Simulation summary

orthorhombic C2H3Cl3GaN (Pnma) was studied in r²SCAN+rVV10, where its electrons per atom (filled shells, Ga 4s) equals 0.8, its band centre from the valence band top (filled shells, Ga 4s) equals -7.83 eV, its electrons per atom (filled shells, Ga 4p) equals 0.9, its band centre from the valence band top (filled shells, Ga 4p) equals -2.73 eV, its electrons per atom (filled shells, C 2p) equals 2.6 and its band centre from the valence band top (filled shells, C 2p) equals -4.43 eV.
Within r2SCAN meta-GGA, orthorhombic InPbTlF6 (Imma) is found to have an electrons per atom (filled shells, Pb 6p) of 0.6, a band centre from the valence band top (filled shells, Pb 6p) of -3.19 eV, an electrons per atom (filled shells, In 5s) of 0.4, a band centre from the valence band top (filled shells, In 5s) of -5.48 eV, an electrons per atom (filled shells, In 5p) of 0.6 and a band centre from the valence band top (filled shells, In 5p) of -3.93 eV.
Ba2CuAlF9 (P21) was studied in r²SCAN+U, where its electrons per atom (filled shells, Ba 5p) equals 5.9, its band centre from the valence band top (filled shells, Ba 5p) equals -9.87 eV, its electrons per atom (filled shells, Cu 3d) equals 9.1, its band centre from the valence band top (filled shells, Cu 3d) equals -3.09 eV, its electrons per atom (filled shells, Al 3p) equals 0.5 and its band centre from the valence band top (filled shells, Al 3p) equals -4.73 eV.
Within r2SCAN meta-GGA, La2Rh4ZnAs3 (P-4m2) is found to have an electrons per atom (filled shells, La 5d) of 2.2, a band centre from the Fermi level (filled shells, La 5d) of -2.85 eV, an electrons per atom (filled shells, La 4f) of 0.2, a band centre from the Fermi level (filled shells, La 4f) of -2.01 eV, an electrons per atom (filled shells, Rh 4d) of 8.4 and a band centre from the Fermi level (filled shells, Rh 4d) of -2.84 eV.
Within r2SCAN meta-GGA, tetragonal AlGaZn2Ba (I-4m2) is found to have an electrons per atom (filled shells, Ga 4p) of 2.9, a band centre from the Fermi level (filled shells, Ga 4p) of -2.52 eV, an electrons per atom (filled shells, Al 3p) of 2.7 and a band centre from the Fermi level (filled shells, Al 3p) of -2.60 eV.
Within r2SCAN meta-GGA, NaLi2TaO4 (I-42m) is found to have an electrons per atom (filled shells, Ta 5d) of 2.5, a band centre from the valence band top (filled shells, Ta 5d) of -2.55 eV, an electrons per atom (filled shells, O 2p) of 5.0 and a band centre from the valence band top (filled shells, O 2p) of -1.40 eV.
Within r2SCAN meta-GGA, monoclinic Pd3NiTi2ZrAs4 (Pm) is found to have an electrons per atom (filled shells, Zr 4d) of 3.1, a band centre from the Fermi level (filled shells, Zr 4d) of -3.02 eV, an electrons per atom (filled shells, Ti 3d) of 2.9, a band centre from the Fermi level (filled shells, Ti 3d) of -2.23 eV, an electrons per atom (filled shells, Ni 3d) of 8.9 and a band centre from the Fermi level (filled shells, Ni 3d) of -2.09 eV.
Within r²SCAN+rVV10, Cs2HgIn2Br6 (P-1) is found to have an electrons per atom (filled shells, Cs 5p) of 6.0, a band centre from the valence band top (filled shells, Cs 5p) of -7.28 eV, an electrons per atom (filled shells, Hg 5d) of 10, a band centre from the valence band top (filled shells, Hg 5d) of -4.23 eV, an electrons per atom (filled shells, In 5s) of 1.1 and a band centre from the valence band top (filled shells, In 5s) of -4.83 eV.
Within r2SCAN meta-GGA, tetragonal GaAuMn2 (P4/mmm) is found to have an electrons per atom (filled shells, Mn 3d) of 5.6, a band centre from the Fermi level (filled shells, Mn 3d) of -3.28 eV, an electrons per atom (filled shells, Au 5d) of 9.6, a band centre from the Fermi level (filled shells, Au 5d) of -5.58 eV, an electrons per atom (filled shells, Ga 4s) of 1.4 and a band centre from the Fermi level (filled shells, Ga 4s) of -6.83 eV.
Within r2SCAN meta-GGA, Ti5Zn2Sn (I4/mmm) is found to have an electrons per atom (filled shells, Ti 3d) of 3.0, a band centre from the Fermi level (filled shells, Ti 3d) of -1.38 eV, an electrons per atom (filled shells, Zn 3d) of 9.9, a band centre from the Fermi level (filled shells, Zn 3d) of -7.27 eV, an electrons per atom (filled shells, Sn 5s) of 1.4 and a band centre from the Fermi level (filled shells, Sn 5s) of -8.35 eV.
orthorhombic Ga3Zn5Y2 (Ibam) was studied in r2SCAN meta-GGA, where its electrons per atom (filled shells, Y 4d) equals 2.4, its band centre from the Fermi level (filled shells, Y 4d) equals -2.23 eV, its electrons per atom (filled shells, Zn 3d) equals 9.9, its band centre from the Fermi level (filled shells, Zn 3d) equals -7.64 eV, its electrons per atom (filled shells, Ga 4s) equals 1.4 and its band centre from the Fermi level (filled shells, Ga 4s) equals -6.87 eV.
Ruddlesden-Popper Al2Gd2SrO7 was studied in r2SCAN meta-GGA, where its electrons per atom (filled shells, O 2p) equals 5.1 and its band centre from the valence band top (filled shells, O 2p) equals -2.10 eV.
Within r²SCAN+rVV10, AuSb4Te7 (P-3m1) is found to have an electrons per atom (filled shells, Au 5d) of 9.7, a band centre from the Fermi level (filled shells, Au 5d) of -4.33 eV, an electrons per atom (filled shells, Sb 5s) of 1.9, a band centre from the Fermi level (filled shells, Sb 5s) of -9.22 eV, an electrons per atom (filled shells, Sb 5p) of 2.8 and an electrons per atom (filled shells, Te 5s) of 1.9.
Within r²SCAN+rVV10, orthorhombic Bi2ZnMgNa2 (Ibam) is found to have an electrons per atom (filled shells, Zn 3d) of 10, a band centre from the valence band top (filled shells, Zn 3d) of -7.48 eV, an electrons per atom (filled shells, Bi 6s) of 1.8, a band centre from the valence band top (filled shells, Bi 6s) of -10.88 eV, an electrons per atom (filled shells, Bi 6p) of 4.7 and a band centre from the valence band top (filled shells, Bi 6p) of -2.19 eV.
Within r²SCAN+rVV10, Cs3Pb2I4Cl3 (Imm2) is found to have an electrons per atom (filled shells, Cs 5p) of 6.0, a band centre from the valence band top (filled shells, Cs 5p) of -7.89 eV, an electrons per atom (filled shells, Pb 6s) of 2.0, a band centre from the valence band top (filled shells, Pb 6s) of -6.91 eV, an electrons per atom (filled shells, Pb 6p) of 1.5 and an electrons per atom (filled shells, I 5p) of 5.5.
Within r²SCAN+U+rVV10, monoclinic Cu2LiK2Cl6 (C2/m) is found to have an electrons per atom (filled shells, K 3p) of 6.0, a band centre from the Fermi level (filled shells, K 3p) of -12.61 eV, an electrons per atom (filled shells, Cu 3d) of 9.6, a band centre from the Fermi level (filled shells, Cu 3d) of -2.85 eV, an electrons per atom (filled shells, Cl 3p) of 5.7 and a band centre from the Fermi level (filled shells, Cl 3p) of -2.68 eV.